Ca2CoAlO5 (space group P1) was studied in r²SCAN+U, where its K_0 equals 139 GPa.
Within DFT-r2SCAN, CaPt2Al2 (space group I4/mmm) is found to have a K_0 of 111 GPa.
Within r²SCAN+rVV10, Sn4SbTe7 (space group P-3m1) is found to have a K_0 of 34 GPa.
CrMnFeSb (space group F-43m) was studied in DFT-r2SCAN, where its K_0 equals 104 GPa.
GdIn (space group P4/mmm) was studied in DFT-r2SCAN, where its K_0 equals 58 GPa.
Within DFT-r2SCAN, Zr3CSbN (space group P-3m1) is found to have a K_0 of 167 GPa.
Within DFT-r2SCAN, PdCu4Al2 (space group I4/mmm) is found to have a K_0 of 158 GPa.
Y4CoGa12 (space group Im-3m) was studied in DFT-r2SCAN, where its K_0 equals 87 GPa.
TiVCP (space group P-6m2) was studied in DFT-r2SCAN, where its K_0 equals 217 GPa.
TiCrMnAl (space group F-43m) was studied in DFT-r2SCAN, where its K_0 equals 140 GPa.
V2O3(SeO4)2 (space group C2/c) was studied in DFT-r2SCAN, where its K_0 equals 36 GPa.
Ba2Mg2As2O (space group P6_3/mmc) was studied in r²SCAN+rVV10, where its K_0 equals 54 GPa.
Within DFT-r2SCAN, half-Heusler TiRhSb is found to have a K_0 of 155 GPa.
Within r²SCAN+U, ordered Ba0.5Sr0.5Fe2O4 (space group P-31m) is found to have a K_0 of 95 GPa.
Within r²SCAN+rVV10, C14H10Cl4 (space group P2_1) is found to have a K_0 of 10 GPa.
ScNi2Ge2Si (space group I4/mmm) was studied in DFT-r2SCAN, where its K_0 equals 133 GPa.